Calculated properties

compound, symmetry, system, theory, remark, ²⁹Si isotropic hyperfine coupling constant [MHz], axial component b of the ²⁹Si hyperfine tensor (A∥ = a + 2b) [MHz]
diamond cubic Si, Fd-3m, "Pt on Si's site next to interstitial F, charge 0, spin 1/2, about Cs symmetry, nucleus: Si with 4 Si at 2.35 to 2.37 Å, 3.81 Å from the atom with the most spin, mean of 2 alike", PBEsol on HSE06 geometries, not a gapped ground state in this method; sensitive to the k-mesh; the isotropic part lacks core polarization, -19.6, -2.26